DFT results

| Compound | Symmetry | Case | Method | Remark | E_surf [J m⁻²] |
|---|---|---|---|---|---|
| orthorhombic BiHoS3 | Pnma, orthorhombic | (100) face | r2SCAN | - | 0.29 |
| tetragonal Bi2Pb2Ba | I4/mmm, tetragonal | (102) face | r2SCAN+rVV10 | perhaps lowered by a distortion | 0.48 |